DFT results

According to LDA, the (110) L10 NiCo surface (8.6 Å thick) has a total magnetic moment per atom of 1.19 μB per atom.
According to LDA, the (001) B20 SnRh surface (10.2 Å thick) has a DOS within ~0.2 eV of E_F of 0.529 states/eV per atom.
At the LDA level, the (100) α-cristobalite-like CO2 surface (6.1 Å thick) shows a VBM depth below vacuum of 9.20 eV.
At the PBE+D3 level, P_Si (site 2 of 3) in rhombohedral GeSi5C5Sn (#146) (sublattice concentration 1/10) (remark: doubtful) shows a total spin moment per cell of 0.095 Bohr magnetons and a highest spin magnetic moment among all atomic sites of 0.021 Bohr magnetons.
At the PET-OMat-S (machine-learned potential) level, the (10-10) surface of Hf2ZrC3 (P-3m1) (8.6 Å film) shows an E_surf of 3.56 J/m².
According to r²SCAN+rVV10, N_i^{×} in monoclinic Al3NiPt (#8) ((11-20) biaxial strain ε = -0.5%, 30-atom cell, relative to the pure elements) has a formation energy of 0.27 eV.
At the LDA level, the (11-20) surface of MnHgSeTe (P3m1) (8.8 Å film) (remark: not the ground state) shows a highest spin magnetic moment among all atomic sites of 4.737 Bohr magnetons.
At the WC level, a slab model of the (001) surface of Ag (roughly 10 Å in thickness, outermost Ag sites occupied by In) shows a DOS within ~0.2 eV of E_F of 0.412 states/eV per atom.
At the rVV10 level, monoclinic ThSe2S (#6) shows a directionally averaged hole effective mass (harmonic mean) of 1.438 m_0, a G_VRH of 14.44 GPa, a Young's modulus (Voigt–Reuss–Hill average) of 37.79 GPa, a max. Γ phonon freq. (computed cell) of 366.7 cm^-1, an excess enthalpy over a mechanical mixture of P21/m ThSe3 and P21/m ThS3 of 1.504 meV atom⁻¹ and a Poisson's ratio (Voigt–Reuss–Hill average) of 0.309.
According to LDA, trigonal Sn2AuLi (#164) has a softest optical mode frequency at q = 0 (negative if unstable) of 105.8 cm^-1.
At the SevenNet-l3i5 (machine-learned potential) level, Sn_Pb in galena (PbS) (#225) (sublattice concentration 1/16) shows a substitution energy of 0.30 eV.
At the vdW-DF-C09 level, a free-standing 2D crystal of Janus PtSSe (layer count 3) (remark: doubtful) shows a CBM depth below vacuum of 4.46 eV.
According to PW91, the (10-10) ZnO surface (11.2 Å thick) has a CBM depth below vacuum of 4.99 eV. When it is measured, the electron affinity is 4.6 eV (single crystal, (10-10) face, sputtered and annealed, extrapolated to time zero after annealing, ARUPS).
At the LAK level, a neutral Ta interstitial in LaLuTa2O8 (C2) (24-atom cell, from the pure elements) (remark: doubtful: it includes the strain energy of another functional's geometry) shows a formation energy of 6.56 eV.
According to LDA, Sn substituting for Al in NiAl (R-3m) (1 in 16) has a DOS within ~0.4 eV of E_F of 0.489 states/eV per atom.
According to PBEsol, the (11-20) hexagonal VHfN2 surface (#187) (8.8 Å thick) has a mean nearest-neighbour (NN) spacing of 2.034 angstrom, a separation of the film's two opposite outermost atomic planes of 7.516 angstrom and a separation of the closest pair of atoms of 1.906 angstrom.
At the PBE level, rhombohedral Al2BaB2O7 (#155) shows an average volume per atom of 15.2 Å³ per atom.
According to PBE, the (10-10) trigonal CrTiS2 surface (#164) (11.7 Å thick) has a mean nearest-neighbour (NN) spacing of 2.406 angstrom, a separation of the film's two opposite outermost atomic planes of 10.95 angstrom and a separation of the closest pair of atoms of 2.336 angstrom.
At the PBE level, Ni_Si in monoclinic Zr2Hf2Si4Se3S (#8) (sublattice concentration 1/16) shows an a of 7.198 angstrom, a b lattice parameter of 7.194 angstrom, a c lattice constant of 9.124 angstrom, a mean dopant-site bond length (CN = 8) of 2.656 angstrom and a relative change in mean atomic volume of -0.096 %.
According to MACE-MPA-0 (machine-learned potential), monoclinic BiIn2Ag3O6 (#12) has an average volume per atom of 16.5 Å³ per atom.
According to PBE+D3(BJ), trigonal ZrTe2 (#164) has an a of 3.875 angstrom and a c lattice constant of 6.539 angstrom. Measurements on ZrTe2 (P-3m1) find a = 3.95 Å (CdI2 type).
At the HSE06@PBE level, the (110) zinc blende MgSe surface (8.4 Å thick) shows a theoretical band gap of 3.74 eV. In the lab, bulk MgSe (zinc blende, F-43m) shows a band gap of 4.05 eV (300 K).
According to PW91, a free-standing 2D crystal of trigonal BAs (#156) (layer count 3) has a CBM depth below vacuum of 4.43 eV.
At the LDA level, the (11-20) EuGe2-type BaSi2 surface (8.2 Å thick) shows a work function φ of 3.31 eV.